- SrAu<sub>2</sub>As<sub>2</sub>(100) [P4/nmm, tetragonal], 6.8 Å thick film: DFT (PBEsol) E<sub>vac</sub> − E<sub>F</sub> 4.30 eV